Computed values

Y₂Zr₂Rh₃ [R-3m] | MACE-MPA-0 (machine-learned potential) | formation energy -0.69 eV/atom
Mn2FeCo [Imm2] | DFT-PBEsol | lowest optical phonon at the zone centre (negative if imaginary) 157.0 cm⁻¹
HfZr₅GaSb₂ [Amm2] | r2SCAN+SOC | density of states within about 0.2 eV of the Fermi level 0.335 states/eV per atom
SrSn₂Te₃ [Immm] | DFT-PBEsol | transverse speed of sound in a polycrystal 1.939 km/s | elastic Debye temperature 200.2 K
La₃Ni₂Ge₂ [Immm] | DFT-PBEsol | bulk modulus 72 GPa
MoWZr₂S₈ [P3m1] | r2SCAN+D3(BJ) | volume 20.1 Å³/atom
TaCoSi [P42/mmc] | RPA@r2SCAN | energy relative to the F-43m order 400.1 meV/atom
EuCu [P63/mmc] | optPBE-vdW | calculated band gap 0.00 eV
epsilon-Fe₃N, uudd state | WC | calculated band gap 0.00 eV
Ag₂TeCl₆ [R-3], (11-20) in-plane biaxial strain of +1%, no out-of-plane cell relaxation | rev-vdW-DF2 | energy relative to the unstrained cell 0.353 meV/atom | mean in-plane stress, positive in tension 0.355 GPa
La₂NiHfO₆ [R-3] | DFT-r2SCAN (remark: not the ground state) | largest spin moment on one atom 1.684 μB
Hf2TiRuO8 [C2/m] | PET-OMat-S (machine-learned potential) | shear modulus (Hill average) 91.06 GPa | Young's modulus (Hill average) 239.1 GPa | Poisson's ratio (Hill average) 0.313 | longitudinal speed of sound in a polycrystal 6.705 km/s | transverse speed of sound in a polycrystal 3.498 km/s | elastic Debye temperature 512.0 K